Task: estimate the r²SCAN result for an O vacancy near the interface of monoclinic HfO2(001) on amorphous SiO2 (5.9 Å into the monoclinic HfO2 from interface 2, total charge +1, reaction: H in the O vacancy → the vacancy + H on a nearby anion) (remark: one path at one site in one model; the end is hardly a minimum; the products have a lower arrangement; only H's modes are counted, with one too many at the saddle; not checked against measurements).
Answer: ΔZPE of the forward barrier for H 0.073 eV, ΔZPE of the forward barrier for D 0.052 eV, zero-point shift of the backward barrier, protium -0.031 eV, zero-point correction to the reverse barrier with deuterium -0.022 eV, zero-point energy correction to the reaction energy, with hydrogen 0.104 eV and ΔZPE of reaction for D 0.073 eV

Q: What does r²SCAN give for a Si dangling bond (two Si and one O back bonds) near the interface of La-doped HfO2/SiO2/Si(001) (0.5 Å into the Si from interface 1, the upper (001) face of Si against SiO2, total charge 0, reaction: Si-H → bare Si + H in a nearby bond) (remark: one path at one site in one model; only H's modes are counted; the same calculation in HSE06 missed its lab check)?
A: The ΔZPE of the forward barrier for H is -0.056 eV, the ΔZPE of the forward barrier for D is -0.039 eV, the zero-point shift of the backward barrier, protium is -0.054 eV, the zero-point correction to the reverse barrier with deuterium is -0.038 eV, the zero-point energy correction to the reaction energy, with hydrogen is -0.001 eV and the ΔZPE of reaction for D is -0.001 eV.

Q: What does r²SCAN give for a regular O atom near the interface of amorphous SiO2 on amorphous InGaZnO4 (model 2) (2.9 Å into the amorphous SiO2 from interface 1, total charge +1, reaction: O-H → H on another O, sought towards the channel's middle) (remark: one path at one site in one model; only one step of a longer route, starting from an intermediate; only H's modes are counted; not checked against measurements)?
A: The ΔZPE of the forward barrier for H is -0.133 eV, the ΔZPE of the forward barrier for D is -0.094 eV, the zero-point shift of the backward barrier, protium is -0.128 eV, the zero-point correction to the reverse barrier with deuterium is -0.090 eV, the zero-point energy correction to the reaction energy, with hydrogen is -0.005 eV and the ΔZPE of reaction for D is -0.004 eV.

Task: estimate the r²SCAN result for a Si dangling bond back-bonded to three C atoms near the interface of SiO2 on the polar faces of 4H-SiC (model 3) (0.6 Å into the 4H-SiC from interface 1, the Si face, (0001), of 4H-SiC against SiO2, total charge 0, reaction: Si• + H2O → Si-OH + H) (remark: one path at one site in one model; the released atom ends up bonded, not free; the top is that of the reactants' approach, before the bond breaks; only H's modes are counted, with one too many at the saddle; not checked against measurements).
Answer: ΔZPE of the forward barrier for H 0.002 eV, ΔZPE of the forward barrier for D 0.001 eV, zero-point shift of the backward barrier, protium 0.092 eV, zero-point correction to the reverse barrier with deuterium 0.065 eV, zero-point energy correction to the reaction energy, with hydrogen -0.090 eV and ΔZPE of reaction for D -0.064 eV

Task: estimate the r²SCAN result for a near-interface dangling-bond defect on a Si atom bonded to three O atoms, in SiO2 on (001) silicon (model 2) (2.6 Å into the amorphous SiO2 from interface 1, total charge 0, reaction: Si• + H2O → Si-OH + H) (remark: one path at one site in one model; the bonds that change differ from those named; the products have a lower arrangement; only H's modes are counted; not checked against measurements).
Answer: ΔZPE of the forward barrier for H -0.219 eV, ΔZPE of the forward barrier for D -0.155 eV, zero-point shift of the backward barrier, protium 0.012 eV and zero-point correction to the reverse barrier with deuterium 0.009 eV

Q: What does r²SCAN give for a vacant N site near the interface of Si3N4 on both polar faces of Al0.25Ga0.75N (5.3 Å into the amorphous Si3N4 from interface 2, the N face, (000-1), of Al0.25Ga0.75N against Si3N4, total charge +2, reaction: H in the N vacancy → the vacancy + H on a nearby anion) (remark: one path at one site in one model; a route with other bond changes is lower; the products have a lower arrangement; only H's modes are counted; not checked against measurements)?
A: The ΔZPE of the forward barrier for H is -0.075 eV, the ΔZPE of the forward barrier for D is -0.053 eV, the zero-point shift of the backward barrier, protium is -0.179 eV, the zero-point correction to the reverse barrier with deuterium is -0.127 eV, the zero-point energy correction to the reaction energy, with hydrogen is 0.105 eV and the ΔZPE of reaction for D is 0.074 eV.

Q: What does r²SCAN give for an As dangling bond (backed by one Al, one Ga and one In) near the interface of Al2O3 on As-terminated In0.5Ga0.5As(001) (1.0 Å into the In0.5Ga0.5As from interface 2, the lower As-terminated (001) face of In0.5Ga0.5As against Al2O3, total charge -1, reaction: As-H → bare As + H in a nearby bond) (remark: one path at one site in one model; the bonds that change differ from those named; only H's modes are counted, with one too many at the saddle; not checked against measurements)?
A: The ΔZPE of the forward barrier for H is -0.063 eV, the ΔZPE of the forward barrier for D is -0.045 eV, the zero-point shift of the backward barrier, protium is -0.066 eV, the zero-point correction to the reverse barrier with deuterium is -0.046 eV, the zero-point energy correction to the reaction energy, with hydrogen is 0.002 eV and the ΔZPE of reaction for D is 0.001 eV.

Q: What does r²SCAN give for a Ga dangling bond (backed by three N) near the interface of HfO2 on GaN(0001) (0.7 Å into the GaN from interface 1, the Ga face, (0001), of GaN against HfO2, total charge 0, reaction: Ga-H → bare Ga + H on a nearby anion) (remark: one path at one site in one model; the products have a lower arrangement; only H's modes are counted; not checked against measurements)?
A: The ΔZPE of the forward barrier for H is -0.064 eV, the ΔZPE of the forward barrier for D is -0.046 eV, the zero-point shift of the backward barrier, protium is -0.136 eV, the zero-point correction to the reverse barrier with deuterium is -0.096 eV, the zero-point energy correction to the reaction energy, with hydrogen is 0.072 eV and the ΔZPE of reaction for D is 0.051 eV.

Q: What does r²SCAN give for an O₂Ge≡Ge• centre near the GeO2/Ge(001) interface, model 2 (1.1 Å into the amorphous GeO2 from interface 1, total charge 0, reaction: Ge-H → bare Ge + H on a nearby anion) (remark: one path at one site in one model; the products have a lower arrangement; only H's modes are counted; not checked against measurements)?
A: The ΔZPE of the forward barrier for H is -0.086 eV, the ΔZPE of the forward barrier for D is -0.061 eV, the zero-point shift of the backward barrier, protium is -0.161 eV, the zero-point correction to the reverse barrier with deuterium is -0.114 eV, the zero-point energy correction to the reaction energy, with hydrogen is 0.075 eV and the ΔZPE of reaction for D is 0.053 eV.

Task: estimate the rev-vdW-DF2 result for the reaction Ru(CH2CHCHCH2)(PhEt)* → Ru(CH2CHCHCH)(PhEt)* + H* on Ru(0001) precovered with 3.8 NH per nm² (1.59 nm² cell, PhEt: ethylbenzene).
Answer: zero-point energy contribution to the forward activation barrier -0.15 eV

Q: What does rev-vdW-DF2 give for the reaction Mo(cyclo[CCHCHCHCH])(Cp)* → Mo(Cp)* + cyclo[CCHCHCHCH]* on Mo(111) (remark: the barrier may be far too high, as the path may not begin at the reactant's lowest pose)?
A: The zero-point energy contribution to the forward activation barrier is -0.09 eV.

Q: What does rev-vdW-DF2 give for the decomposition of adsorbed Mo(NH2)(CO)4 to adsorbed Mo(NH2)(CO)3 and CO over the Mo/N-terminated (001) surface of β-Mo2N (remark: the barrier may be far too high, as the path may not begin at the reactant's lowest pose)?
A: The zero-point energy contribution to the forward activation barrier is -0.04 eV.